According to PBEsol, interfacial Si in the Ir(111)/N-TiN(111) coincidence interface (N-terminated TiN) (solute coverage 1 atom per 1.02 nm², 16:13 coincidence cell, 13.9° rotation, TiN strained 0.8% and 0.8%) (remark: not checked against measurements; an idealized interface, with no sites tried inside the TiN) has a lowest segregation energy, referenced to a substitutional site in bulk Ir (negative values favour segregation) of -1.34 eV.
At the r2SCAN level, Si at the Σ11 (113)[1-10] symmetric tilt grain boundary of fcc Ir (most favorable interstitial site, 1 solute per 0.86 nm² of boundary) (remark: this method missed its lab check) shows an impurity segregation energy with respect to the substitutional position in bulk Ir (negative = attractive) of 1.20 eV.
According to r2SCAN, Th at the Ir/SiO2 coincidence phase boundary, (111) plane of Ir against the O-terminated (0001) plane of α-quartz SiO2 (most stable interstitial site, one solute atom per 0.83 nm², matched at 13:4 surface cells, rotated by 13.9°, SiO2 strained by -0.4% and -0.4%) (remark: not checked against measurements; an idealized interface, with no sites tried inside the SiO2; the partner has distorted) has an impurity segregation energy with respect to the substitutional position in bulk Ir (negative = attractive) of -7.64 eV.
According to PBEsol, O at the coincidence heterointerface of Ir(111) on Si-terminated 3C-SiC(111) (solute coverage 1 atom per 0.77 nm², 4:3 coincidence cell, 30° rotation, SiC strained 1.9% and 1.9%) (remark: not checked against measurements; an idealized interface, with no sites tried inside the SiC) has a lowest segregation energy, referenced to a substitutional site in bulk Ir (negative values favour segregation) of -2.57 eV.
According to rev-vdW-DF2, Cl solute at the Ir(111)∥BLG coincidence-lattice interface (one solute in every 0.83 nm², 13:16 surface cells coincident, 13.9° twist, graphene lattice strained by -0.5% and -0.5%) (remark: not checked against measurements; an idealized interface, with no sites tried inside the graphene) has a lowest segregation energy, referenced to a substitutional site in bulk Ir (negative values favour segregation) of -4.19 eV.
According to PBEsol, O at the coincidence interface of Ir(111) with β-Si3N4(0001) (one solute atom per 1.60 nm², matched at 25:3 surface cells, rotated by 30°, Si3N4 strained by 3.2% and 3.2%) (remark: not checked against measurements; an idealized interface, with no sites tried inside the Si3N4) has a lowest segregation energy, referenced to a substitutional site in bulk Ir (negative values favour segregation) of -3.84 eV.
According to RPBE, P at the Ir(111)/TaN(0001) coincidence interface with Ta-terminated WC-type TaN (solute coverage 1 atom per 1.02 nm², 16:13 coincidence cell, 13.9° rotation, TaN strained 2.7% and 2.7%) (remark: not checked against measurements; an idealized interface, with no sites tried inside the TaN) has a lowest segregation energy, referenced to a substitutional site in bulk Ir (negative values favour segregation) of -1.09 eV.
At the r2SCAN level, F impurity at the coincidence-matched Ir(111)/Ta(110) (bcc) heterointerface (substituting for Ir on the interface plane, one solute atom per 0.77 nm², matched at 6:5 surface cells, rotated by 19.5°, Ta strained by 0.8% and -1.3%) (remark: not checked against measurements; an idealized interface, with no sites tried inside the Ta; the solute relaxes over 1 Å off that site) shows an impurity segregation energy with respect to the substitutional position in bulk Ir (negative = attractive) of -2.16 eV.